{"compound": "substrate-free Hf0.5Zr0.5O2 film 6 cation layers thick, cut parallel to the (100) plane of the antipolar Pbca crystal", "system": "cations ordered in alternating Hf and Zr planes, 1 H2O added to each face of the 27 Å² surface cell, Miller indices for a 10.0 × 5.2 × 5.1 Å cell", "method": "r2SCAN+rVV10", "remark": "not checked against measurements", "average cation Bader charge in cation layer 1 from the surface (averaged over both surfaces) [e]": 2.63, "average cation Bader charge in cation layer 2 from the surface (averaged over both surfaces) [e]": 2.66, "average cation Bader charge in cation layer 3 from the surface (averaged over both surfaces) [e]": 2.67}
{"compound": "amorphous In-Ga oxide (In:Ga = 3:1)", "system": "O atom (bonded to 3 In and 1 Ga; 3.93 Å from the defect) at interstitial H (charge +1; as a hydroxyl; nearest metals In at 2.6 Å, In at 2.6 Å, Ga at 2.8 Å, In at 2.8 Å and In at 3.2 Å)", "method": "HSE06 on r2SCAN geometries", "remark": "such values missed their lab check; a learned potential made the glass; includes a lasting rearrangement of the glass", "¹⁷O C_Q [MHz]": 2.05}
{"compound": "gas-phase reaction Ca(dmap)2 + H2O → Ca(OH)(dmap) + Hdmap", "system": "dmap: 1-dimethylamino-2-propoxo", "method": "r2SCAN-D4//PBE0-D3(BJ)", "remark": "not checked against measurements; the saddle lies below the separated products; the reactants first form a complex; the barrier from the reactants' complex may be much higher", "ΔH^‡ at 298 K for one step, referenced to isolated reactants [kJ/mol]": -103.2}
{"compound": "cleavage of the Si-O bond in the hydrogen silsesquioxane model cluster SiH(OH)2-OSiH3 by aqueous H3PO4", "system": "1 M etchant, 3 more waters treated explicitly, associative channel", "method": "r2SCAN-D4/SMD//B3LYP-D4", "remark": "this method missed its lab check; the change with temperature is unreliable", "log10(k_Eyring/s⁻¹) per bond at 80 °C with 1 mol/L etchant": 1.4, "log10(k_Eyring/s⁻¹) per bond at 160 °C with 1 mol/L etchant": 1.7}
{"compound": "h-BN", "space_group": "No. 194", "system": "H interstitial next to Si at the B position, at the measured lattice, charge 0, C3v symmetry, local vibrational mode: the only one, mainly a stretch of Si-H", "method": "r²SCAN", "harmonic frequency shift on replacing the defect's hydrogen with deuterium [cm⁻¹]": -716.5, "harmonic frequency ratio r = ω(H)/ω(D) for deuterium substitution of the defect's hydrogen": 1.394, "change in harmonic wavenumber when one silicon-28 atom 1.44 Å from the defect's hydrogen is replaced by silicon-30 [cm⁻¹]": -2.2}
{"compound": "the gas-phase dissociation Cu(thd)⁺ → Cu + thd⁺ (rearranged)", "system": "thd: 2,2,6,6-tetramethyl-3,5-heptanedionato", "method": "ωB97M-V//ωB97X-D3(BJ)", "remark": "not checked against measurements; the double hybrid and the other functionals disagree", "D(0 K) [eV]": 1.99}
{"compound": "bare Cu(111)", "system": "one impact of a neutral 25 eV H atom, incident along the normal, on a line that passes 0.71 Å from Cu at the top and 1.90 Å from Cu at the top, slab at 0 K", "method": "r2SCAN molecular dynamics", "remark": "the total energy wasn't well conserved; the error in the total energy is over a tenth of the energy lost; the slab is thin for this impact; one trajectory, not a mean; leaves out the loss to the electrons, which may be larger", "final KE of the retained atoms (t = 91 fs) [eV]": 0.50, "potential energy change at the end of the simulation (91 fs) [eV]": 0.45, "energy lost to the surrounding solid (modeled as damping) by the end of the simulation at 91 fs [eV]": 0.69}
{"compound": "the reaction Ru(C2H5)Cp(CO)2* → Ru(CH3CH)Cp(CO)2* + H* on Ru(0001)", "method": "RPBE//rev-vdW-DF2", "activation energy from the adsorbed reactant [eV]": 0.46, "transition-state level on the energy profile, with the gas-phase reactant as zero [eV]": 0.12}
{"compound": "Ta", "space_group": "No. 229", "system": "interstitial C at the 1/2⟨111⟩ edge dislocation, b = 1/2⟨111⟩, line direction ⟨112⟩, slip plane (110), defect spacing of 8.0 Å along the line", "method": "r2SCAN on PBEsol geometries", "remark": "this method missed its lab check", "defect–dislocation interaction energy, with attraction counted as positive [eV]": 0.45}
{"compound": "(110) face of NiAl with no adsorbed species", "system": "recoil ejection of Al from the surface, kick along the outward normal to the Al atom, which has 6 Al-Ni and 4 Al-Al bonds to the surface and is outermost, 0.92 nm² cell at 0 K, one trajectory after a recoil of 6.623 eV", "method": "r2SCAN molecular dynamics", "outward z-displacement of Al at time 72.89 fs [Å]": 3.56, "outward z-displacement of Al at time 87.97 fs [Å]": 4.01}
{"compound": "amorphous HfO2 with 6.7×10¹⁴ F atoms/cm²", "system": "reaction HfCl2* + 2 F* → Hf vacancy + HfF2Cl2(g) at a top Hf atom (originally bonded to 5 F and 1 O), simulation cell with a 1.19 nm² cross-section parallel to the surface", "method": "r2SCAN+rVV10", "remark": "not checked against measurements; a state may be metastable; one patch of a glass that a learned potential made; the surface is metastable, as it has a lower form", "E_des of the etch product [eV]": 4.21}
{"compound": "Y-substituted AlN in the zinc blende structure, with an Y cation site fraction of 25%", "system": "zero external stress, random alloy modelled by one Al36Y12N48 SQS", "method": "r2SCAN+rVV10", "remark": "not checked against measurements", "relative energy with respect to the wurtzite phase [meV per formula unit]": 151.7}
{"compound": "TiN(111)/orthorhombic Hf0.5Zr0.5O2/TiN(111) stack with 5.6 additional O atoms per nm²", "system": "O atom (bonded to 3 Ti at 2.03 to 2.64 Å and 2 Hf at 2.14 to 2.27 Å; 2.3 Å from the defect's centre; 1.5 Å into the orthorhombic Hf0.5Zr0.5O2 from the electrode's outer plane that the polarization points towards) at F on O's site (2.0 Å into the orthorhombic Hf0.5Zr0.5O2 from the electrode's outer plane that the polarization points towards) in a stack", "method": "PBEsol ΔSCF on r2SCAN geometries", "remark": "atoms' shifts narrowly missed their lab check; one small model of the interface; the oxide has a head-to-head domain wall", "O 1s chemical shift relative to the same atom in the absence of the defect [eV]": -0.29, "ΔEB^initial(O 1s) vs. the same atom without the defect [eV]": -0.38, "final-state relaxation contribution to the O 1s BE shift vs. the same atom with no defect [eV]": 0.09}
{"compound": "Ta atom dissolved interstitially in amorphous Cu50Ta50", "system": "initially placed in the largest voids and relaxed, averaged over sites", "method": "RPBE on r2SCAN geometries", "remark": "not checked against measurements; a learned potential made the glass", "E_sol (ref. bulk Ta) [eV]": 0.91}
{"compound": "hexagonal La2O3", "space_group": "No. 164", "system": "diffusion of interstitial C, path: the lowest for long-range travel within one plane, charge -2", "method": "HSE06", "remark": "not checked against measurements", "activation energy for migration [eV]": 1.97}
{"compound": "splitting of a free GeHBr molecule into neutral GeBr and H fragments", "method": "ωB97M-V//ωB97X-D3(BJ)", "remark": "not checked against measurements", "bond dissociation energy (BDE) at 0 K [eV]": 2.75}
{"compound": "a-Al2O3 on a-InGaZn4O7", "system": "In atom (bonded to 6 O at 2.13 to 2.31 Å; 6.2 Å into the amorphous InGaZn4O7 from the interface) in a stack", "method": "r2SCAN ΔSCF on HSE06 geometries", "remark": "atoms' shifts narrowly missed their lab check; one small model of the interface", "In 3d binding energy shift relative to the average inside the amorphous InGaZn4O7 [eV]": -0.26}
{"compound": "Si(NH2)2(OH)-NHSiH3 + NH3 reaction in water (Si–N bond breaking, silicon nitride cluster model)", "system": "microsolvated by 3 extra waters, 1 mol/L etchant, associative route, not the most favorable path found", "method": "LC-ωPBE-D3(BJ)/SMD//B3LYP-D4", "remark": "this method missed its lab check; ωB97M-V's Si-N barriers are far below those from measured etch rates", "largest free energy barrier at 25 °C measured from the reactants or any preceding minimum [kJ/mol]": 96.4}
{"compound": "interstitial N2 molecule in amorphous In-Ga-Zn oxide (In:Ga:Zn = 1:4:1)", "system": "Fermi level at the CBM, referenced to gas-phase N2", "method": "DD-PBE0", "remark": "a learned potential made the glass; not checked against measurements; without dispersion", "site-to-site standard deviation of the formation energy E_f in the 0 charge state (sites beside voids) [eV]": 0.49}
{"compound": "bare RuAl(110)", "system": "S atom (bonded to H and C, and to 2 Ru of the surface) of intact adsorbed MeSH, coverage 1.00 per nm²", "method": "RPBE ΔSCF on r2SCAN+rVV10 geometries", "remark": "its lab check passed, but had no case like this; at best metastable, as a reacted form is lower", "binding energy of the S 2p3/2 photoemission line (zero at the Fermi level, calibrated using one measured line) [eV]": 164.19}
{"compound": "the gas-phase protolysis SiCl(CH3)3 + N2H4 → Si(CH3)3(NHNH2) + HCl", "method": "transition-state theory with Eckart tunneling on PBE0-D3(BJ)//ωB97X-D3(BJ)", "remark": "the same calculation in ωB97M-V missed its lab check on rates", "log10(k∞/cm³ molecule⁻¹ s⁻¹) at 100 °C": -24.6, "log10(k∞/cm³ molecule⁻¹ s⁻¹) at 200 °C": -22.5, "log10(k∞/cm³ molecule⁻¹ s⁻¹) at 300 °C": -21.1, "log10(k∞/cm³ molecule⁻¹ s⁻¹) at 400 °C": -20.1}
{"compound": "splitting of a free WOS2 molecule into neutral WS2 and O fragments", "method": "ωB97M-V//ωB97X-D3(BJ)", "remark": "not checked against measurements; a ground state's spin is unsure", "bond dissociation energy (BDE) at 0 K [eV]": 6.36}
{"compound": "AlN(10-10) with one NH2 on each surface Al atom and one H on each surface N atom", "system": "C atom (in CH3Al; bonded to 3 H and Al) of the adsorbed product of the step N-H* + N-AlMe2* → (N)2AlMe* + CH4 (earlier: AlMe3 monomer binds at N-H and loses Me as CH4), coverage = 1.08/nm2", "method": "PBEsol ΔSCF on r2SCAN+rVV10 geometries", "remark": "not checked against measurements; the product may have lower forms", "C 1s binding energy shift relative to C bonded to 3 H and Al in gas-phase trimethylaluminum [eV]": -1.56}
{"compound": "amorphous 4:2:3 indium-gallium-zinc oxide", "system": "O atom (bonded to 2 In and 2 Zn; 3.38 Å from the defect) at interstitial H (charge -1; as H on metal; nearest metals Zn at 1.6 Å, In at 2.1 Å, In at 2.9 Å, In at 3.0 Å and In at 3.1 Å)", "method": "r²SCAN", "remark": "not checked against measurements; a learned potential made the glass; usually not the lowest form at this charge; without the cell's charged background, about 0.2 eV higher per unit of positive charge; with the core hole its sign may differ", "O 1s binding energy shift in the initial-state approximation, relative to the O mean in the pristine film [eV]": 0.57, "initial-state O 1s core-level binding energy shift relative to the same atom in the defect-free structure [eV]": 0.07}
{"compound": "amorphous TiO2 surface with an OH density of 4.1 nm⁻²", "system": "MoF6 adsorbed, cell footprint 1.46 nm²", "method": "r2SCAN+rVV10", "remark": "one patch of a glass that a learned potential made", "difference in cell dipole moment, after minus before adsorption (positive if its positive end points outward) [e Å]": -0.30, "zero-point energy correction to the adsorption energy [eV]": 0.10, "molar entropy of adsorption (harmonic) at 250 °C and 1 bar [J/(mol K)]": -195}
{"compound": "InGaZnO4 in the amorphous state", "system": "O atom (bonded to 1 Ga and 2 Zn; 3.66 Å from the defect) at interstitial H (charge -1; as a hydroxyl; nearest metals Ga at 2.2 Å, Zn at 2.3 Å, Ga at 2.7 Å, Ga at 2.7 Å and In at 3.0 Å)", "method": "r²SCAN", "remark": "not checked against measurements; a learned potential made the glass; metals trap two of the electrons, and in HSE06 such forms are almost never as stable as charge +1; without the cell's charged background, about 0.2 eV higher per unit of positive charge; with the core hole its sign may differ", "O 1s binding energy shift in the initial-state approximation, relative to the O mean in the pristine film [eV]": -0.50, "initial-state O 1s core-level binding energy shift relative to the same atom in the defect-free structure [eV]": 0.05}
{"compound": "the gas-phase dissociative electron attachment e⁻ + Ir(OMe) → Ir⁻ + OCH3", "method": "r2SCAN-D4//ωB97X-D3(BJ)", "remark": "not checked against measurements", "thermodynamic energy threshold E_thr at 0 K [eV]": 1.38}
{"compound": "the gas-phase dissociative ionization e⁻ + BH2(NCO) → BH2⁺ + NCO + 2 e⁻", "method": "PBE0-D3(BJ)//ωB97X-D3(BJ)", "remark": "not checked against measurements", "thermodynamic energy threshold E_thr at 0 K [eV]": 14.30}
{"compound": "amorphous 3:1:1 indium-gallium-zinc oxide", "system": "O atom (of those within 4 Å) whose 1s level changes most at an O vacancy holding one H (charge -1; with two electrons trapped on metals)", "method": "r2SCAN ΔSCF", "remark": "not checked against measurements; a learned potential made the glass; most sites may ionize in a larger cell; some sites include a lasting rearrangement of the glass; most sites are probably less stable than at charge +1", "1-standard-deviation spread of the O 1s XPS chemical shift over 9 sites [eV]": 0.50}
{"compound": "upward diffusion of subsurface oxygen at the Ni/Si-terminated (111) facet of NiSi", "system": "axes b < a < c, the most weakly bound atom of an adsorbed layer of 5.2 O atoms/nm² (4 per cell), with the others left on the surface, from its most stable site 2.15 to 4.3 Å deep to that up to 2.15 Å deep", "method": "rev-vdW-DF2 + harmonic transition-state theory", "remark": "not checked against measurements; the layer reconstructs the surface, and other reconstructions may be lower; a lower route may have been missed", "log₁₀(k/s⁻¹) at 200 °C": 2.4, "log₁₀(k/s⁻¹) at 300 °C": 4.3, "log₁₀(k/s⁻¹) at 400 °C": 5.6}
{"compound": "SiClF(ads) on Si-terminated MoSi2(112), tetragonal phase", "method": "rev-vdW-DF2", "shortest Si(adsorbate)–Si(surface) bond length [Å]": 2.29, "shortest Si–Mo bond length between adsorbate and surface [Å]": 2.51, "d(F–Si) in the adsorbate [Å]": 1.62, "d(Si–Cl) in the adsorbate [Å]": 2.09}
{"compound": "α-quartz SiO2", "system": "Hg at the Si position, net magnetization 1 μB (q = -1), 0 μB (q = -2), metastable geometry for q = -1", "method": "HSE06", "remark": "such energies were too low in their lab check", "vertical photoluminescence energy for electron capture at charge -1 [eV]": 3.13, "optical ionization energy (vertical) for electron detrapping from charge -2 [eV]": 5.06, "Eem for hole capture at q = -2 (vertical, if radiative) [eV]": 2.76, "Franck-Condon photoionization energy for hole release from charge -1 [eV]": 4.69}